Simulation summary

Calculations on an In atom (bonded to 6 O at 2.11 to 2.32 Å) in In2O3 (amorphous) (defect-free, melt-quenched sample 7) with r²SCAN (remark: such values missed their lab check, which had only other elements; a learned potential made the glass; the sign means little, as η is near 1) yield a quadrupole coupling C_Q of ¹¹⁵In of -195 MHz and a field-gradient asymmetry η of 0.96. Calculations on diffusion of the interstitial C along the coincidence interface of Al3Sc(111) with N-terminated wurtzite AlN(000-1) (4:13 coincidence cell, rotation angle 13.9°, AlN strained by 3.2% and 3.2%) with GGA-PBEsol (remark: the same calculation in r2SCAN missed its lab check; an idealized interface) yield a migration barrier (along [10-1]) of 1.58 eV, a migration barrier (along [-12-1]) of 1.58 eV, a migration barrier in the easiest direction minus the bulk's of -0.32 eV and a migration barrier in the easiest direction minus the bulk's, plus the segregation energy of -1.49 eV.